Simulation summary

Crystal	Symmetry	Functional	Volume per atom [Å³ per atom]
C₆H₃Cl₃	C2/c	r2SCAN+D3(BJ)+SOC	14